DFT results

- O interstitial in low-density amorphous InGaZnO4 (4.75 g/cm³), mean over sites: DD-PBE0 (remark: a learned potential made the glass; not checked against measurements; a lower hop is often missed) lowest single-hop barrier (charge -2, the spare oxide ion moves on) 0.75 eV
- Si3N4 on the polar faces of GaN, Ga atom (bonded to 4 N at 1.85 to 1.99 Å; 2.5 Å from the defect's centre; 1.6 Å into the GaN from the interface at the N face (000-1) of GaN) at a Si dangling bond (backed by three N) (charge +1; 0.6 Å into the amorphous Si3N4 from the interface at the N face (000-1) of GaN) in a stack: r2SCAN ΔSCF on HSE06 geometries (remark: atoms' shifts narrowly missed their lab check; one small model of the interface) ΔEB(Ga 2p) relative to the same atom in the defect-free system 0.89 eV
- Si solute at the Σ19(331)[1-10] STGB in fcc Cu, substituting for Cu, 3.59 solute atoms per nm²: LAK + Landauer transport (remark: the same calculation in r2SCAN missed its lab check on pure metals' clean boundaries; may not be converged) ΔγGB (specific resistance change from the clean GB) 0.124 fΩ m², ASR (area-specific resistance) 0.387 fΩ m², mean electron reflectivity 30.9 %, area-normalized Landauer conductance 0.7981 ×10¹⁵ S/m²
- amorphous indium-zinc oxide (1:2 In:Zn), Zn atom (neighbours O at 1.87 and 1.90 Å; nearest metal Zn at 2.64 Å; 2.28 Å from the defect) with the most spin in its sphere at an O vacancy holding one H (charge 0; as H on metal; the missing O was bonded to 1 In and 3 Zn; nearest metals Zn at 2.0 Å, Zn at 2.3 Å, Zn at 2.3 Å, In at 2.4 Å and Zn at 2.7 Å): HSE06 on r2SCAN geometries (remark: not checked against measurements; a learned potential made the glass; it may ionize in a larger cell; the isotropic part lacks core polarization; this form is never the stable one in HSE06) A_iso(⁶⁷Zn) 321 MHz, ⁶⁷Zn hyperfine principal value (smallest in magnitude) 308 MHz, principal value of A(⁶⁷Zn) with the second-largest magnitude 315 MHz, largest-magnitude principal value of the ⁶⁷Zn hyperfine tensor 341 MHz